formula  symmetry  case  functional  result
Hg2Zn3S5  R3m  +2% uniaxial strain along [11-20]  DFT (r2SCAN)  cell volume per atom 22.1 Å^3/atom
BSe  R-3m, No. 166  -  r2SCAN+rVV10  cell volume per atom 16.3 Å^3/atom
Co3NiCu8  P-3m1, No. 164  -  BEEF-vdW  electronic density of states near the Fermi level (within about 0.4 eV) 0.789 states/eV per atom; spin polarisation of the electronic states near the Fermi level -54.35 %; largest on-site spin moment 1.641 Bohr magnetons
TaAu  P4/nmm  -2.4% uniaxial strain along [100]  SCAN  computed bandgap 0.00 eV